Calculated properties

At the r2SCAN level, a slab cut parallel to the (100) plane of WP (~9 Å thick, outermost P replaced by Sb) shows a near-Fermi-level density of states (DOS, window half-width ≈ 0.2 eV) of 0.561 states/eV per atom.
According to PBE, the (100) face of Ni₂CoSi₆ [I4/mmm, #139] (3.8 Å thin film) has a near-Fermi-level density of states (DOS, window half-width ≈ 0.2 eV) of 0.424 states/eV per atom.
According to r2SCAN, the (100) face of Sn₂Au [Pbca, #61] (3.5 Å thin film) has a near-Fermi-level density of states (DOS, window half-width ≈ 0.2 eV) of 0.420 states/eV per atom.
At the r2SCAN+D3(BJ) level, a two-dimensional (2D) nanosheet of AlSb [R3̄m, #166] (thickness 1 layer) shows a near-Fermi-level density of states (DOS, window half-width ≈ 0.2 eV) of 0.446 states/eV per atom.